Simulation summary

At the r2SCAN level, NaSr2NpO6 (P21/c) shows an absolute value of eQV_zz/h at the strontium nucleus of 35.7 MHz, a max. NQR freq. (Sr) of 5.78 MHz, a neptunium electric field gradient (V_zz) of -9.27 ×10²¹ V/m² and an EFG asymmetry (Np) of 0.64.
At the r²SCAN+rVV10 level, Rb3Na3CdI8 (R-3m) shows an absolute value of eQV_zz/h at the sodium nucleus of 0.428 MHz, a max. NQR freq. (Na) of 0.218 MHz, a cadmium electric field gradient (V_zz) of 0.76 ×10²¹ V/m² and an EFG asymmetry (Cd) of 0.00.
According to r²SCAN+U, SrZnCoF6 (P-31c) has an absolute value of eQV_zz/h at the zinc nucleus of 3.18 MHz, a max. NQR freq. (Zn) of 0.954 MHz, a cobalt electric field gradient (V_zz) of 9.77 ×10²¹ V/m², an EFG asymmetry (Co) of 0.00, an absolute value of eQV_zz/h at the cobalt nucleus of 99.3 MHz and a max. NQR freq. (Co) of 21.3 MHz.
According to r2SCAN, CaPdPtAl2 (P4/nmm) has an absolute value of eQV_zz/h at the palladium nucleus of 122 MHz and a max. NQR freq. (Pd) of 36.6 MHz.
According to r²SCAN+U, Ni2InGeO6 (P1) has an absolute value of eQV_zz/h at the germanium nucleus of 20.3 MHz and a max. NQR freq. (Ge) of 3.34 MHz.
According to r2SCAN, BaCu2Sb2 (I4/mmm) has an absolute value of eQV_zz/h at the copper nucleus of 3.39 MHz, a max. NQR freq. (Cu) of 1.70 MHz, an antimony electric field gradient (V_zz) of 27.1 ×10²¹ V/m², an EFG asymmetry (Sb) of 0.00, an absolute value of eQV_zz/h at the antimony nucleus of 356 MHz and a max. NQR freq. (Sb) of 107 MHz.
At the r2SCAN level, SrPtCu (Imma) shows an absolute value of eQV_zz/h at the copper nucleus of 29.7 MHz and a max. NQR freq. (Cu) of 16.3 MHz.
According to r2SCAN, Ti4Fe7Ge6 (Im-3m) has an absolute value of eQV_zz/h at the germanium nucleus of 13.6 MHz and a max. NQR freq. (Ge) of 2.13 MHz.